compound; space group; system; theory; remark; surface energy γ [J/m²]
SrCa3Zn; #8; (010) facet, film 6.2 angstroms in thickness; PBEsol; -; 0.56
Sc4CoCu3; #123; (110) facet, film 8.9 angstroms in thickness; SevenNet-l3i5 (machine-learned potential); -; 0.93
NiYb; #62; (010) facet, film 11.7 angstroms in thickness; r2SCAN; -; 1.24
TlPbBr3; Cmcm; (100) surface, 8.7 Å film; LDA; doubtful: it includes the strain energy of another functional's geometry; 0.26
NbVC; C2/m; (010) surface, 6.0 Å film; r2SCAN+D3(BJ)-ATM; doubtful: it includes the strain energy of another functional's geometry; 3.40
Y2SnTe4; #12; (001) facet, film 20.3 angstroms in thickness; PET-MAD-S 1.6 (machine-learned potential); -; 0.89
BiSO3F; #11; (001) facet, film 12.9 angstroms in thickness; HSE06; doubtful: it includes the strain energy of another functional's geometry; 0.34
Ca2Au2PSb; P3m1; (11-20) surface, 4.4 Å film; PBEsol; -; 0.76
BiSF; P63mc; (11-20) surface, 6.0 Å film; HSE06; -; 0.38
BaO6Cl2; #43; (010) facet, film 10.0 angstroms in thickness; r2SCAN; -; 0.24
Ti3MoRh2; #123; (110) facet, film 4.4 angstroms in thickness; r2SCAN; -; 2.23
CoPt4; R-3m; (10-11) surface, 9.4 Å film; MEAM (force field); -; 2.18